{"compound": "Ni₃CoGe₂Si₂", "space_group": "#6", "system": "uniaxial strain ε = -1.5% along [010]", "method": "PBEsol", "largest Co–ligand distance in the first coordination shell [Å]": 2.819, "mean lateral strain ε_lat [%]": 0.679}
{"compound": "Co3Ir", "space_group": "Pmm2", "method": "PBE", "largest Co–ligand distance in the first coordination shell [Å]": 2.634}